Calculated properties

In the lab, NaInW2O8 (P2/c) shows a density of 7.01 g/cm³ (single crystal). NaInW2O8 [P2/c] was studied in r²SCAN, where its D_calc equals 7.10 g/cc, its energy relative to competing phases equals -31 meV/atom and its cohesion energy equals 5.78 eV/atom.
Nb3WMo [I4mm] was studied in r2SCAN+rVV10, where its D_calc equals 11.00 g/cc, its energy relative to competing phases equals 10 meV/atom, its cohesion energy equals 6.98 eV/atom and its D(EF) equals 0.68 per eV per atom.
Within r²SCAN, Co3 Ga2 Mn3 [#47] is found to have a D_calc of 7.84 g/cc, an energy relative to competing phases of 42 meV/atom, a cohesion energy of 3.90 eV/atom and a D(EF) of 0.55 per eV per atom.
Ir1 Ni1 O4 [#65] was studied in r²SCAN, where its D_calc equals 8.59 g/cc, its energy relative to competing phases equals 3 meV/atom, its cohesion energy equals 4.82 eV/atom and its D(EF) equals 0.26 per eV per atom.
Ca2 Mg1 P2 [#36] was studied in r²SCAN, where its D_calc equals 2.35 g/cc, its energy relative to competing phases equals -9 meV/atom and its cohesion energy equals 3.78 eV/atom.
Within r2SCAN+rVV10, MoIn7Ga8Sb16 [I-42m] is found to have a D_calc of 5.67 g/cc, an energy relative to competing phases of 93 meV/atom and a cohesion energy of 3.02 eV/atom.
Within r²SCAN, vacancy-ordered double perovskite Cs2HfBr6 [Fm-3m] is found to have a D_calc of 4.64 g/cc, an energy relative to competing phases of -102 meV/atom and a cohesion energy of 3.67 eV/atom.
In experiments on CrSb2 (Pnnm), the density is 7.24 g/cm³ (loellingite). marcasite-type chromium diantimonide was studied in r²SCAN, where its D_calc equals 6.98 g/cc, its energy relative to competing phases equals 16 meV/atom, its cohesion energy equals 2.94 eV/atom and its D(EF) equals 0.24 per eV per atom.
Cu8 O32 V7 W1 [#1] was studied in r2SCAN+U+rVV10, where its D_calc equals 5.02 g/cc and its energy relative to competing phases equals 127 meV/atom.
Within r2SCAN+rVV10, Na3SnF7 [Cm] is found to have a D_calc of 3.69 g/cc, an energy relative to competing phases of 27 meV/atom and a cohesion energy of 4.13 eV/atom.
Zn2SnSiN4 [Pmn21] was studied in r2SCAN+rVV10, where its D_calc equals 5.95 g/cc, its energy relative to competing phases equals 19 meV/atom and its cohesion energy equals 4.42 eV/atom.
Within r2SCAN+rVV10, As4 Hg1 Sn2 Zn1 [#82] is found to have a D_calc of 6.30 g/cc, an energy relative to competing phases of 14 meV/atom, a cohesion energy of 2.84 eV/atom and a D(EF) of 0.00 per eV per atom.
Ge1 O1 Y1 [#129] was studied in r²SCAN, where its D_calc equals 5.31 g/cc, its energy relative to competing phases equals 52 meV/atom, its cohesion energy equals 5.94 eV/atom and its D(EF) equals 0.19 per eV per atom.
Ce1 Ni1 Zn1 [#189] was studied in r²SCAN, where its D_calc equals 8.12 g/cc, its energy relative to competing phases equals 29 meV/atom, its cohesion energy equals 3.73 eV/atom and its D(EF) equals 1.06 per eV per atom.
Within optB86b-vdW, Nb2 Ta1 Te6 [#12] is found to have a D_calc of 7.97 g/cc, an energy relative to competing phases of 7 meV/atom and a D(EF) of 0.37 per eV per atom.
Within r²SCAN, Cs2 Hf1 O3 [#63] is found to have a D_calc of 6.33 g/cc, an energy relative to competing phases of -71 meV/atom and a cohesion energy of 5.40 eV/atom.
As measured, CdSnP2 (I-42d) has a density of 4.85 g/cm³ (chalcopyrite, 298 K, X-ray). cadmium tin phosphide chalcopyrite was studied in r2SCAN+rVV10, where its D_calc equals 4.82 g/cc and its cohesion energy equals 3.14 eV/atom.
Within r²SCAN, Ba2 Ca2 O11 P2 Se1 [#14] is found to have a D_calc of 3.79 g/cc, an energy relative to competing phases of 55 meV/atom and a cohesion energy of 5.50 eV/atom.
Within r²SCAN, Nb18CrGa11 [C2] is found to have a D_calc of 8.22 g/cc, an energy relative to competing phases of 53 meV/atom, a cohesion energy of 5.37 eV/atom and a D(EF) of 0.41 per eV per atom.
Ta2VIr [Fm-3m] was studied in r²SCAN, where its D_calc equals 16.02 g/cc, its energy relative to competing phases equals 114 meV/atom, its cohesion energy equals 7.36 eV/atom and its D(EF) equals 0.28 per eV per atom.
Within r²SCAN, Ag1 Al1 Cd2 Se4 [#121] is found to have a D_calc of 5.26 g/cc, an energy relative to competing phases of -1 meV/atom and a cohesion energy of 3.10 eV/atom.
Co1 In24 O72 Si23 [#149] was studied in r²SCAN, where its D_calc equals 4.77 g/cc, its energy relative to competing phases equals 99 meV/atom and its cohesion energy equals 5.44 eV/atom.
Within r²SCAN, Ti3Zn2Ga [Cmmm] (no spin) is found to have a D_calc of 6.24 g/cc, a cohesion energy of 3.64 eV/atom and a D(EF) of 0.913 per eV per atom.
Within r²SCAN, Er1 Fe3 Ge2 [#191] is found to have a D_calc of 8.76 g/cc, an energy relative to competing phases of 84 meV/atom and a D(EF) of 0.23 per eV per atom.